Calculated properties

| Formula | Space group | System | Functional | Result |
|---|---|---|---|---|
| titanite-type CaGe2O5 | C2/c, #15 | ε_biax = +1% in the (001) plane | SevenNet-0 (machine-learned potential) | strain energy 1.651 meV per atom; mean in-plane stress (negative in compression) 2.202 GPa |
| tetragonal CsPb2F5 | I4/mmm, #139 | - | WC | computed E_gap 3.60 eV |
| H2AlCl5 | P1 | - | LDA | shear modulus (VRH average) 7.46 GPa; isotropic Young's modulus in the Voigt–Reuss–Hill (VRH) scheme 18.56 GPa; polycrystalline Poisson's ratio ν (Hill average) 0.245 |
| monoclinic Y2TaNbO8 | P2, #3 | - | HSE06 | highest phonon frequency at q = 0 for the cell used in the calculation 826.5 cm-1; enthalpy of mixing ΔH_mix from the P2/c end members YTaO4 and YNbO4 0.325 meV per atom |